Calculated properties

r2SCAN meta-GGA gives cubic Al2FeTi [F-43m] a net spin moment of 0.0 μB per atom.

r2SCAN meta-GGA gives Mo2CrGe [P42/mmc] a net spin moment of 0.0 μB per atom.

r2SCAN meta-GGA predicts that orthorhombic Ga4PdCo3 [Pmmm] has a net spin moment of 0.0 μB per atom.

r2SCAN meta-GGA predicts that rhombohedral Pd4Pu3 [R-3] has a net spin moment of 2.3 μB per atom.

r2SCAN+U gives Li2CeAmMo4O16 [P-4] a net spin moment of 0.3 μB per atom.

r2SCAN meta-GGA gives Tl2AuF8 [C2/m] a net spin moment of 0.0 μB per atom.

r2SCAN meta-GGA gives orthorhombic Rh2CoZr6 [Amm2] a net spin moment of 0.0 μB per atom.

r2SCAN+U gives triclinic IrCuCa2O6 [P-1] a net spin moment of 0.0 μB per atom.

r2SCAN meta-GGA predicts that tetragonal Mg5Y4La [P4/mmm] has a net spin moment of 0.0 μB per atom.

r2SCAN+rVV10 predicts that triclinic TaIn2F8 [P-1] has a net spin moment of 0.0 μB per atom.

r2SCAN meta-GGA predicts that monoclinic Ga3V4Sc2C3 [C2/c] has a net spin moment of 0.1 μB per atom.

r2SCAN meta-GGA gives orthorhombic V3Sc2Ge4 [Pnma] a net spin moment of 0.0 μB per atom.

r2SCAN meta-GGA gives RuV3S6 [P-1] a net spin moment of 0.1 μB per atom.

r2SCAN+U gives orthorhombic Mn4La3BaO12 [Pmm2] a net spin moment of 0.8 μB per atom.

r2SCAN meta-GGA gives cubic CuBa4Sb3O12 [Im-3m] a net spin moment of 0.0 μB per atom.

r2SCAN meta-GGA predicts that orthorhombic AuY3 [Cmcm] has a net spin moment of 0.4 μB per atom.

r2SCAN meta-GGA predicts that MnRh4 [I4/m] has a net spin moment of 0.0 μB per atom.

r2SCAN+rVV10 gives MnIrSe4 [P2/m] a net spin moment of 0.0 μB per atom.

r2SCAN meta-GGA predicts that hexagonal Y10Ge3As3 [P-62m] has a net spin moment of 0.0 μB per atom.

r2SCAN+U predicts that tetragonal NpRb2O4 [I4/mmm] has a net spin moment of 0.0 μB per atom.

r2SCAN+U+rVV10 predicts that monoclinic Mn2NiI6 [C2/m] has a net spin moment of 0.9 μB per atom.

r2SCAN meta-GGA predicts that rhombohedral Al4Co2Mn [R-3m] has a net spin moment of 0.0 μB per atom.

r2SCAN meta-GGA gives cubic Mn2CuSe4 [Fd-3m] a net spin moment of 1.0 μB per atom.

r2SCAN meta-GGA gives monoclinic Ag5SeO6 [C2/m] a net spin moment of 0.0 μB per atom.